C vacancy near the SiO2/4H-SiC(0001) and (000-1) interfaces, SiO2/4H-SiC(000-1) (C face) interface 2, site in the 4H-SiC 5.8 Å from the interface, 4 Si neighbours by r2SCAN (remark: one site in one model; shallow levels aren't counted) -> stable charge state q at E_F = E_V (4H-SiC) 2 e, equilibrium charge state at E_F = E_C in 4H-SiC -2 e